Formula  Space group  System  Method  Remark  Energy of formation [eV per atom]
monoclinic Ba2N6IBr  Pm  -  GGA-PBEsol  -  -0.9
Ti3TaC3  Cmcm  -  GGA-PBEsol  -  -0.8
monoclinic HgPbMg2Te4  C2/m  -  GGA-PBEsol  -  -0.5
Tm3PbB  Pm-3m  -  GGA-PBEsol  -  -0.3
monoclinic Na2Li2MoO4  C2/m  -  GGA-PBEsol  -  -1.8
monoclinic Ag4Bi  C2/m  -  GGA-PBEsol  -  0.1
PbGe3Te4  Pm  -  MACE-MPA-0 (machine-learned potential)  -  -0.2
cubic Li3MgO  Pm-3m  -  HSE06 hybrid DFT  -  -0.7
Rb2K2Zn2SnSi  Amm2  -  r2SCAN meta-GGA  -  -0.2
RuPd4PtSi3  Amm2  -  N12  -  -0.7
HfTaCSi  R3m  -  DFT-LDA  -  -0.6
tetragonal neptunium diarsenide (NpAs2)  P4/nmm  -  GGA-PBEsol  -  -0.5
triclinic C16H4Cl4Bi4  P-1  -  rVV10  -  0.3
tetragonal HfGeSi2O8  I-4m2  -  DFT-LDA  doubtful: it includes the strain energy of another functional's geometry  -2.8
orthorhombic HfRuGe  Ima2  -  DFT-LDA  doubtful: it includes the strain energy of another functional's geometry  -0.8
orthorhombic magnesium indium oxide (MgIn2O4)  Cmce  -  SevenNet-l3i5 (machine-learned potential)  -  -1.8
triclinic Al3SiCP2N  P1  -  r2SCAN+D3(BJ)  doubtful: it includes the strain energy of another functional's geometry  -0.5
trigonal Hf2Pt2SSe7  P3m1  -  r2SCAN+rVV10  doubtful: it includes the strain energy of another functional's geometry  -1.0
monoclinic IrPt2Al4  C2/m  -  GGA-PBEsol  -  -0.7
GaAl2Sb3  P63mc  -  r2SCAN+D4  -  -0.2
orthorhombic Mo3VTe8  Pmm2  -  r2SCAN+rVV10  -  -0.3
tetragonal Ru4Pd5  I4/mmm  -  DFT-LDA  doubtful: it includes the strain energy of another functional's geometry  0.1
cubic sodium selenoantimonate  I-43m  -  r2SCAN meta-GGA  -  -0.9
monoclinic Cu2ZnGeS2Se2  C2  -  MACE-MPA-0 (machine-learned potential)  -  -0.4
Fe2InGa3Se8  C2  spins ferromagnetic  r2SCAN meta-GGA  doubtful: it includes the strain energy of another functional's geometry  -0.6
HgMg2SeTe2  C222  -  r2SCAN-L  doubtful: it includes the strain energy of another functional's geometry  -0.7
Pd8In2SnPbSb4  Cmmm  -  GGA-PBEsol  -  -0.2
In4GaSb5  R-3m  -  r2SCAN meta-GGA  -  0.0
tetragonal Ti3NbAl2  P4/mmm  -  PET-OMat-S (machine-learned potential)  -  -0.3
tetragonal PbGeSi4N8  I-4  -  r2SCAN meta-GGA  doubtful: two programs disagree under PBEsol  -0.6
monoclinic Sc6Bi2SbTe3  C2/m  -  r2SCAN meta-GGA  -  -1.1
orthorhombic Mg2Cd2ZnS5  Imm2  -  GGA-PBEsol  -  -1.0